Relaxed structures from a DFT study of interstitial N in AlN (P63mc)

They can include metastable forms, forms that only their symmetry keeps from distorting, and reference structures, such as a clean host or a free molecule. Many lattices were held, and may come from another functional. Learned potentials proposed many of the starting structures, and made any amorphous part.

A supercell with the defect (36 Al and 37 N atoms, charge -3), relaxed in r2SCAN:
73
Lattice="-7.7678 -2.6908 -4.9789 7.7678 2.6908 -4.9789 4.6607 -8.0725 4.9789" pbc="T T T"
N 1.483 -0.992 -8.321
N -1.5 -0.884 -8.024
Al 0.04 -1.787 -7.495
Al 3.046 -1.546 -7.332
N 2.685 0.237 -6.454
N -1.509 -4.51 -5.56
N 1.559 -4.536 -5.555
N -3.034 -1.816 -5.61
N 0.068 -1.765 -5.589
N 4.686 -4.489 -5.51
N 3.186 -1.951 -5.43
N 4.826 0.894 -5.442
Al 1.523 -6.34 -4.969
Al 4.687 -6.299 -5.048
Al -3.072 -3.588 -4.976
Al 0.04 -3.57 -4.989
Al -1.523 -0.888 -4.954
Al 4.684 -0.916 -4.967
Al 1.68 -0.758 -5.046
Al 3.119 -3.673 -4.911
Al 6.297 1.792 -4.934
N -1.564 -6.294 -3.081
N 1.569 -6.275 -3.075
N 4.708 -6.309 -3.087
N -3.066 -3.604 -3.104
N 0.009 -3.616 -3.095
N 6.197 -3.589 -3.062
N -1.596 -0.903 -3.061
N 4.699 -0.92 -3.069
N 7.762 -0.909 -3.072
N -4.689 -6.166 -3.028
N 3.125 -3.663 -3.029
N 1.572 -1.002 -3.014
Al 6.34 -7.25 -2.824
Al 0.01 -7.184 -2.518
Al 3.14 -7.175 -2.471
Al -1.553 -4.489 -2.502
Al 1.554 -4.492 -2.463
Al 4.676 -4.534 -2.452
Al 7.751 -4.503 -2.53
Al -0.024 -1.804 -2.526
Al 3.133 -1.831 -2.525
Al 6.227 -1.805 -2.469
Al 9.344 -1.766 -2.477
Al 4.708 0.89 -2.519
Al -3.171 -7.083 -2.413
Al -3.331 -1.862 -2.364
N -1.547 -9.863 -0.691
N 0.002 -1.828 -0.651
N -0.006 -7.116 -0.645
N 3.065 -7.149 -0.57
N 7.752 -4.571 -0.622
N -1.523 -4.503 -0.596
N 1.562 -4.465 -0.561
N 4.623 -4.466 -0.555
N 3.176 -1.796 -0.639
N 10.862 -4.503 -0.533
Al 0.04 -8.952 -0.194
Al 1.574 -0.921 -0.199
Al 7.701 -6.477 -0.079
Al -1.549 -6.277 0.014
Al 1.52 -6.266 0.015
Al -0.001 -3.576 0.003
Al 6.22 -3.638 0.002
Al 3.102 -3.521 0.058
Al 4.498 -6.189 0.209
N 5.997 -7.059 0.339
N 0.05 -8.85 1.644
N 1.508 -6.249 1.911
N 7.862 -6.259 1.97
N 4.432 -6.146 2.11
Al 6.152 -7.146 2.221
Al 3.019 -7.202 2.554

A supercell with the defect (36 Al and 37 N atoms, charge -3), relaxed in HSE06:
73
Lattice="-7.7678 -2.6908 -4.9789 7.7678 2.6908 -4.9789 4.6607 -8.0725 4.9789" pbc="T T T"
N 1.484 -0.992 -8.32
N -1.5 -0.884 -8.024
Al 0.04 -1.788 -7.495
Al 3.047 -1.547 -7.333
N 2.685 0.237 -6.452
N -1.51 -4.509 -5.559
N 1.559 -4.537 -5.555
N -3.034 -1.816 -5.61
N 0.067 -1.765 -5.589
N 4.686 -4.489 -5.509
N 3.184 -1.952 -5.431
N 4.825 0.897 -5.444
Al 1.523 -6.34 -4.969
Al 4.688 -6.299 -5.049
Al -3.072 -3.587 -4.976
Al 0.04 -3.57 -4.989
Al -1.523 -0.888 -4.955
Al 4.681 -0.914 -4.971
Al 1.678 -0.758 -5.046
Al 3.118 -3.673 -4.911
Al 6.297 1.792 -4.934
N -1.563 -6.294 -3.081
N 1.569 -6.275 -3.075
N 4.709 -6.31 -3.086
N -3.066 -3.604 -3.103
N 0.009 -3.616 -3.095
N 6.197 -3.589 -3.062
N -1.594 -0.903 -3.062
N 4.699 -0.92 -3.07
N 7.762 -0.909 -3.072
N -4.689 -6.167 -3.028
N 3.124 -3.663 -3.029
N 1.572 -1.002 -3.013
Al 6.34 -7.251 -2.822
Al 0.01 -7.184 -2.518
Al 3.14 -7.175 -2.472
Al -1.553 -4.489 -2.502
Al 1.554 -4.491 -2.463
Al 4.675 -4.534 -2.453
Al 7.751 -4.503 -2.53
Al -0.024 -1.804 -2.526
Al 3.134 -1.831 -2.526
Al 6.227 -1.805 -2.47
Al 9.344 -1.767 -2.478
Al 4.708 0.889 -2.52
Al -3.171 -7.083 -2.413
Al -3.33 -1.861 -2.365
N -1.546 -9.863 -0.689
N 0.003 -1.828 -0.65
N -0.007 -7.116 -0.644
N 3.065 -7.149 -0.571
N 7.751 -4.57 -0.621
N -1.524 -4.503 -0.596
N 1.562 -4.465 -0.56
N 4.622 -4.466 -0.555
N 3.176 -1.796 -0.64
N 10.862 -4.503 -0.532
Al 0.04 -8.952 -0.194
Al 1.574 -0.921 -0.199
Al 7.701 -6.476 -0.079
Al -1.549 -6.277 0.014
Al 1.52 -6.266 0.015
Al -0.001 -3.576 0.003
Al 6.22 -3.638 0.002
Al 3.102 -3.521 0.058
Al 4.498 -6.189 0.209
N 5.997 -7.059 0.339
N 0.051 -8.851 1.645
N 1.508 -6.249 1.911
N 7.862 -6.259 1.971
N 4.433 -6.146 2.111
Al 6.153 -7.147 2.222
Al 3.019 -7.203 2.554

A supercell with the defect (36 Al and 37 N atoms, charge -3), relaxed in PBEsol:
73
Lattice="-7.7678 -2.6908 -4.9789 7.7678 2.6908 -4.9789 4.6607 -8.0725 4.9789" pbc="T T T"
N 1.487 -0.991 -8.324
N -1.497 -0.883 -8.019
Al 0.045 -1.787 -7.49
Al 3.048 -1.553 -7.335
N 2.695 0.231 -6.445
N -1.507 -4.511 -5.559
N 1.558 -4.541 -5.555
N -3.031 -1.818 -5.613
N 0.07 -1.764 -5.584
N 4.688 -4.489 -5.507
N 3.18 -1.959 -5.429
N 4.83 0.903 -5.441
Al 4.689 -6.299 -5.05
Al 1.52 -6.343 -4.969
Al -3.069 -3.588 -4.976
Al 0.04 -3.571 -4.99
Al -1.522 -0.888 -4.957
Al 4.676 -0.911 -4.978
Al 1.679 -0.761 -5.043
Al 3.116 -3.683 -4.908
Al 6.307 1.795 -4.929
N -1.565 -6.295 -3.082
N 1.569 -6.275 -3.074
N 4.708 -6.31 -3.089
N -3.064 -3.605 -3.103
N 0.009 -3.617 -3.095
N 6.196 -3.589 -3.059
N -1.604 -0.908 -3.061
N 4.699 -0.92 -3.075
N 7.763 -0.907 -3.069
N -4.689 -6.157 -3.026
N 3.123 -3.665 -3.027
N 1.57 -0.999 -3.015
Al 6.338 -7.249 -2.817
Al 0.008 -7.182 -2.521
Al 3.139 -7.173 -2.472
Al -1.552 -4.49 -2.502
Al 1.552 -4.492 -2.459
Al 4.675 -4.535 -2.452
Al 7.749 -4.506 -2.527
Al -0.028 -1.805 -2.531
Al 3.135 -1.832 -2.532
Al 6.227 -1.805 -2.47
Al 9.346 -1.766 -2.478
Al 4.711 0.887 -2.525
Al -3.171 -7.077 -2.411
Al -3.32 -1.857 -2.368
N -1.546 -9.862 -0.7
N 0.005 -1.828 -0.654
N -0.009 -7.114 -0.646
N 3.061 -7.15 -0.571
N 7.751 -4.575 -0.618
N -1.525 -4.501 -0.596
N 1.562 -4.464 -0.556
N 4.619 -4.463 -0.555
N 3.181 -1.794 -0.644
N 10.863 -4.502 -0.529
Al 0.042 -8.953 -0.203
Al 1.578 -0.92 -0.208
Al 7.705 -6.474 -0.076
Al -1.549 -6.275 0.017
Al 1.516 -6.266 0.017
Al -0.003 -3.574 0.006
Al 6.219 -3.639 0
Al 3.1 -3.517 0.058
Al 4.489 -6.184 0.208
N 5.992 -7.057 0.336
N 0.053 -8.853 1.641
N 1.506 -6.249 1.913
N 7.859 -6.261 1.969
N 4.43 -6.145 2.116
Al 6.148 -7.144 2.228
Al 3.013 -7.206 2.557

A supercell with the defect (36 Al and 37 N atoms, charge -3), relaxed in RPBE:
73
Lattice="-7.7678 -2.6908 -4.9789 7.7678 2.6908 -4.9789 4.6607 -8.0725 4.9789" pbc="T T T"
N 1.486 -0.992 -8.326
N -1.496 -0.882 -8.017
Al 0.045 -1.787 -7.489
Al 3.049 -1.554 -7.335
N 2.698 0.23 -6.445
N -1.507 -4.512 -5.559
N 1.557 -4.542 -5.555
N -3.03 -1.818 -5.613
N 0.07 -1.764 -5.583
N 4.688 -4.49 -5.505
N 3.179 -1.963 -5.428
N 4.833 0.907 -5.44
Al 1.52 -6.343 -4.969
Al 4.691 -6.3 -5.048
Al -3.068 -3.588 -4.977
Al 0.04 -3.571 -4.991
Al -1.522 -0.888 -4.957
Al 4.673 -0.909 -4.981
Al 1.677 -0.762 -5.044
Al 3.115 -3.685 -4.907
Al 6.31 1.796 -4.927
N -1.565 -6.296 -3.082
N 1.569 -6.275 -3.074
N 4.71 -6.31 -3.084
N -3.062 -3.606 -3.105
N 0.01 -3.617 -3.095
N 6.196 -3.589 -3.058
N -1.604 -0.908 -3.061
N 4.698 -0.92 -3.076
N 7.763 -0.907 -3.069
N -4.689 -6.157 -3.026
N 3.123 -3.666 -3.025
N 1.57 -0.999 -3.015
Al 6.34 -7.249 -2.817
Al 0.008 -7.183 -2.521
Al 3.14 -7.173 -2.471
Al -1.551 -4.491 -2.503
Al 1.552 -4.492 -2.458
Al 4.676 -4.535 -2.451
Al 7.749 -4.506 -2.526
Al -0.028 -1.805 -2.531
Al 3.135 -1.832 -2.534
Al 6.226 -1.804 -2.47
Al 9.346 -1.766 -2.477
Al 4.711 0.887 -2.525
Al -3.171 -7.077 -2.411
Al -3.316 -1.855 -2.369
N -1.545 -9.862 -0.701
N 0.006 -1.828 -0.655
N -0.01 -7.113 -0.646
N 3.06 -7.15 -0.571
N 7.75 -4.575 -0.618
N -1.526 -4.501 -0.597
N 1.562 -4.464 -0.555
N 4.619 -4.462 -0.555
N 3.182 -1.794 -0.645
N 10.864 -4.502 -0.527
Al 0.042 -8.953 -0.204
Al 1.579 -0.919 -0.21
Al 7.704 -6.473 -0.076
Al -1.55 -6.274 0.018
Al 1.516 -6.266 0.018
Al -0.003 -3.574 0.006
Al 6.219 -3.639 0
Al 3.1 -3.516 0.058
Al 4.485 -6.182 0.208
N 5.988 -7.054 0.328
N 0.054 -8.851 1.64
N 1.506 -6.249 1.914
N 7.859 -6.261 1.969
N 4.428 -6.145 2.118
Al 6.146 -7.144 2.224
Al 3.013 -7.207 2.558
